Calculated properties

* L12 NiPt3 in Pm-3m: r2SCAN (remark: doubtful: it includes the strain energy of another functional's geometry) ΔE_mix vs. Fm-3m Ni and Fm-3m Pt -83.64 meV/atom